First-principles data

LC-ωPBE-D3(BJ)/SMD//B3LYP-D4 predicts that the aqueous cleavage of the Ge-O bond of Ge(OH)3-OGe(OH)3 (a cluster model of GeO2) by HF2⁻ (no further explicit waters, etchant at 1 mol/L, associative path) (remark: this method missed its lab check; the vibrations don't confirm a saddle; with so few waters the separated reactants lie too high, so the etchant seems too reactive) has a G(TS2) − G(separated reactants) for Ge–O bond breaking with H transfer at 25 °C of 22.6 kJ mol⁻¹.

PBEsol on r²SCAN+rVV10 geometries predicts that a free-standing (-111) film of 6 cation layers cut from monoclinic (P21/c) ZrO2 (2×1 cell, bare, doped with 2 Al for Zr and 1 O vacancy per 89 Å² cell, dopants in the middle layers) (remark: not checked against measurements) has an energy to dissolve Al from α-alumina, with the displaced host cations forming monoclinic ZrO₂ of 1.554 eV per Al and an absolute value of the change in the vacuum potential jump on dopant incorporation of 0.06 eV.